We ran r²SCAN+rVV10 on monoclinic Tl₂Y₂ZrSe₆ [C2/m] and found that its Zr quadrupolar coupling constant CQ (absolute value) is 4.59 MHz and its highest ν_NQR(Zr) is 1.32 MHz.